Calculated properties

coincidence interface of Al(111) with N-terminated TiN(111), coincidence-site match of 13:12 surface cells, θ = 16.1°, TiN strain -1.7%, -1.7% / PBEsol (remark: not checked against measurements; an idealized interface; the clean interface may be only metastable) / work of cleaving inside the Al, leaving its interfacial layer attached: 2.18 J/m²
coincidence interface of Al(111) with Al2-terminated α-Al2O3(0001), coincidence-site match of 3:1 surface cells, θ = 30°, Al2O3 strain 2.8%, 2.8% / r2SCAN (remark: not checked against measurements; an idealized interface; the interface's composition is only metastable) / work of cleaving inside the Al, leaving its interfacial layer attached: 1.67 J/m²